LaRuSbO6 in P312
functional: CHGNet 0.3.0 (machine-learned potential)
c44: 35.04 GPa
Voigt-Reuss-Hill Poisson ratio ν_VRH: 0.381
isotropic aggregate V_P: 5.223 km/s
transverse acoustic velocity v_T in polycrystalline form: 2.289 km/s
Debye temperature from elastic constants: 318.6 K

TiNb3CN3 in P3m1
functional: PET-OMAD-S (machine-learned potential)
c44: 166.1 GPa
Voigt-Reuss-Hill Poisson ratio ν_VRH: 0.307
isotropic aggregate V_P: 7.703 km/s
transverse acoustic velocity v_T in polycrystalline form: 4.068 km/s
Debye temperature from elastic constants: 618.2 K

beta-cristobalite SiO2 in I-42d
functional: MACE-MPA-0 (machine-learned potential)
c44: 21.21 GPa
Voigt-Reuss-Hill Poisson ratio ν_VRH: 0.069
isotropic aggregate V_P: 5.558 km/s
transverse acoustic velocity v_T in polycrystalline form: 3.782 km/s
Debye temperature from elastic constants: 489.3 K
experiment: SiO2 (amorphous): Poisson's ratio 0.17, transverse speed of sound 3.8 km/s (298 K), Debye temperature 495 K (from elastic constants, low-temperature limit); SiO2 (quartz, P3121): longitudinal speed of sound 6.06 km/s (isotropic polycrystalline average)

Cd2SnO3 in P-3m1
functional: MACE-MPA-0 (machine-learned potential)
c44: 35.09 GPa
Voigt-Reuss-Hill Poisson ratio ν_VRH: 0.364
isotropic aggregate V_P: 4.615 km/s
transverse acoustic velocity v_T in polycrystalline form: 2.135 km/s
Debye temperature from elastic constants: 292.3 K

Sn3Pb3Se5Te in P3m1
functional: MACE-MPA-0 (machine-learned potential)
c44: 29.41 GPa
Voigt-Reuss-Hill Poisson ratio ν_VRH: 0.296
isotropic aggregate V_P: 3.114 km/s
transverse acoustic velocity v_T in polycrystalline form: 1.675 km/s
Debye temperature from elastic constants: 179.7 K

SrBiFeNbO6 in R3
functional: PBEsol
remark: doubtful: the cell is unstable against strain in DFT
c44: 51.52 GPa
Voigt-Reuss-Hill Poisson ratio ν_VRH: 0.314
isotropic aggregate V_P: 4.862 km/s
transverse acoustic velocity v_T in polycrystalline form: 2.530 km/s
Debye temperature from elastic constants: 360.7 K

HgZn5S5Se in P3m1
functional: PET-MAD-S 1.6 (machine-learned potential)
c44: 22.87 GPa
Voigt-Reuss-Hill Poisson ratio ν_VRH: 0.323
isotropic aggregate V_P: 4.569 km/s
transverse acoustic velocity v_T in polycrystalline form: 2.336 km/s
Debye temperature from elastic constants: 281.9 K

BeCu2SiTe4 in I-42m
functional: MACE-MPA-0 (machine-learned potential)
c44: 31.11 GPa
Voigt-Reuss-Hill Poisson ratio ν_VRH: 0.305
isotropic aggregate V_P: 4.015 km/s
transverse acoustic velocity v_T in polycrystalline form: 2.124 km/s
Debye temperature from elastic constants: 239.4 K

CaMgCu2Al2 in P-3m1
functional: SevenNet-0 (machine-learned potential)
c44: 21.13 GPa
Voigt-Reuss-Hill Poisson ratio ν_VRH: 0.321
isotropic aggregate V_P: 5.155 km/s
transverse acoustic velocity v_T in polycrystalline form: 2.646 km/s
Debye temperature from elastic constants: 333.0 K

BaTaCoO6 in P312
functional: MACE-MPA-0 (machine-learned potential)
c44: 28.58 GPa
Voigt-Reuss-Hill Poisson ratio ν_VRH: 0.341
isotropic aggregate V_P: 4.674 km/s
transverse acoustic velocity v_T in polycrystalline form: 2.296 km/s
Debye temperature from elastic constants: 312.2 K

Ag2CdGeTe4 in I-42m
functional: PET-OMAD-S (machine-learned potential)
c44: 21.16 GPa
Voigt-Reuss-Hill Poisson ratio ν_VRH: 0.345
isotropic aggregate V_P: 3.302 km/s
transverse acoustic velocity v_T in polycrystalline form: 1.605 km/s
Debye temperature from elastic constants: 170.2 K

Rh4NiPtAl6 in P4/mmm
functional: PET-OMat-S (machine-learned potential)
c44: 101.3 GPa
Voigt-Reuss-Hill Poisson ratio ν_VRH: 0.336
isotropic aggregate V_P: 5.657 km/s
transverse acoustic velocity v_T in polycrystalline form: 2.813 km/s
Debye temperature from elastic constants: 394.7 K

Sc2BiS in R-3m
functional: SevenNet-l3i5 (machine-learned potential)
c44: 26.46 GPa
Voigt-Reuss-Hill Poisson ratio ν_VRH: 0.349
isotropic aggregate V_P: 4.408 km/s
transverse acoustic velocity v_T in polycrystalline form: 2.121 km/s
Debye temperature from elastic constants: 252.2 K

MgAl2N in P63/mmc
functional: SevenNet-0 (machine-learned potential)
remark: doubtful: it relaxed to a cell whose proportions differ from the given one's by over 8%
c44: 5.84 GPa
Voigt-Reuss-Hill Poisson ratio ν_VRH: 0.432
isotropic aggregate V_P: 6.133 km/s
transverse acoustic velocity v_T in polycrystalline form: 2.127 km/s
Debye temperature from elastic constants: 294.2 K

Ir3NiCu2 in P4mm
functional: PET-OMat-S (machine-learned potential)
c44: 134.9 GPa
Voigt-Reuss-Hill Poisson ratio ν_VRH: 0.296
isotropic aggregate V_P: 4.790 km/s
transverse acoustic velocity v_T in polycrystalline form: 2.580 km/s
Debye temperature from elastic constants: 363.4 K

BaIn4GeSi2 in P4/mmm
functional: SevenNet-0 (machine-learned potential)
c44: 3.98 GPa
Voigt-Reuss-Hill Poisson ratio ν_VRH: 0.432
isotropic aggregate V_P: 2.888 km/s
transverse acoustic velocity v_T in polycrystalline form: 1.001 km/s
Debye temperature from elastic constants: 113.3 K

gamma-GeSe
functional: rev-vdW-DF2
c44: 12.77 GPa
Voigt-Reuss-Hill Poisson ratio ν_VRH: 0.229

MnCr3Pt12 in Im-3m
functional: r²SCAN
c44: 104.2 GPa
maximum spin magnetic moment on a single atom: 4.158 μ_B
Voigt-Reuss-Hill Poisson ratio ν_VRH: 0.329
isotropic aggregate V_P: 4.475 km/s
transverse acoustic velocity v_T in polycrystalline form: 2.257 km/s
Debye temperature from elastic constants: 306.8 K

Cs3Cu2I in P4/mmm
functional: r²SCAN
c44: 1.73 GPa
Voigt-Reuss-Hill Poisson ratio ν_VRH: 0.291
isotropic aggregate V_P: 1.948 km/s
transverse acoustic velocity v_T in polycrystalline form: 1.058 km/s
Debye temperature from elastic constants: 99.85 K

Fe4Ir2GaSn in P-4m2, using the Fe4Ir2GaGe cell parameters
functional: PET-OMat-S (machine-learned potential)
c44: 125.1 GPa
Voigt-Reuss-Hill Poisson ratio ν_VRH: 0.350
isotropic aggregate V_P: 4.836 km/s
transverse acoustic velocity v_T in polycrystalline form: 2.323 km/s
Debye temperature from elastic constants: 330.0 K

Nb3Ge2 in P4/mbm
functional: PET-OMat-S (machine-learned potential)
c44: 97.22 GPa
Voigt-Reuss-Hill Poisson ratio ν_VRH: 0.339

La3Pt2AuIn3 in P-62m
functional: SevenNet-l3i5 (machine-learned potential)
c44: 21.59 GPa
Voigt-Reuss-Hill Poisson ratio ν_VRH: 0.395
isotropic aggregate V_P: 3.250 km/s
transverse acoustic velocity v_T in polycrystalline form: 1.357 km/s
Debye temperature from elastic constants: 156.6 K

Cu3Ir4 in I4/mmm
functional: MACE-MPA-0 (machine-learned potential)
c44: 130.8 GPa
Voigt-Reuss-Hill Poisson ratio ν_VRH: 0.289
isotropic aggregate V_P: 4.750 km/s
transverse acoustic velocity v_T in polycrystalline form: 2.586 km/s
Debye temperature from elastic constants: 360.6 K

SrCaIn2Al2Te8 in P422
functional: PET-MAD-S 1.6 (machine-learned potential)
c44: 14.72 GPa
Voigt-Reuss-Hill Poisson ratio ν_VRH: 0.266
isotropic aggregate V_P: 3.035 km/s
transverse acoustic velocity v_T in polycrystalline form: 1.715 km/s
Debye temperature from elastic constants: 174.2 K